Calculated properties

We ran r²SCAN+U+rVV10 on RbMnCl4 (P-1) and found that its bulk modulus is 18 GPa.

When Be8BC3H (P4mm) is calculated with r²SCAN, the net magnetic moment is 0.00 μB/atom.

We ran PBE on RuRh3Pd6 (P3m1) and found that its volume is 14.8 Å³/atom.

We ran PBE on YRh3C (Pm-3m) and found that its theoretical band gap is 0.00 eV.

We ran r²SCAN+U linear response on KFePdF6 (Pmmm) (transition: Néel) and found that its mean-field Néel temperature by linear response is 1006 K, its Curie-Weiss temperature by linear response is -486 K, its magnon bandwidth by linear response is 435 meV and its magnon speed by linear response is 34.5 km/s.

We ran PBE on tetraberyllium boride (Be4B) (P4/nmm) and found that its bulk modulus is 139 GPa. In experiments on it, the bulk modulus is 132 GPa (ceramic, contains BeO and BeB2 impurities, some porosity).

When dizirconium silicide (Zr2Si) (Pnma) is calculated with r²SCAN (remark: the magnetic order is undecided), the net magnetic moment is 0.00 μB/atom.

We ran PBE on CsAuUTe3 (Cmcm) and found that its formation energy is -0.74 eV/atom.

When Cr4CoAs4 (I4/m) is calculated with PBEsol, the volume is 13.7 Å³/atom.

When cuprospinel (copper(II) ferrite) is calculated with r²SCAN+rVV10, the formation energy is -1.35 eV/atom. In the lab, CuFe2O4 (tetragonal, I41/amd) shows a formation enthalpy of -969 kJ/mol (298 K).

We ran r²SCAN+U on Cd3Co3Fe2O12 (Ia-3d) and found that its density is 5.90 g/cm³.

We ran PBE on fcc erbium dihydride (remark: 4f moments left out) and found that its net magnetic moment is 0.00 μB/atom.

When NaB3O5 (C2) is calculated with HSE06, the net magnetic moment is 0.00 μB/atom.

When La2Tc3O9 (P-3m1) is calculated with r²SCAN, the volume is 13.0 Å³/atom.

We ran r²SCAN+rVV10 on CuMn2O4 (Imma) and found that its density is 5.37 g/cm³, its energy above competing phases is 64 meV/atom and its cohesive energy is 4.92 eV/atom. Experiment gives CuMn2O4 (Fd-3m) a density of 5270 kg/m³.

We ran r²SCAN+U on CsK2CoF6 (P-1) (remark: the magnetic order is undecided) and found that its largest atomic moment is 3.16 μB, its magnetisation is 0.00 T and its lead of parallel spins over the best other order is 0.0 meV per magnetic atom.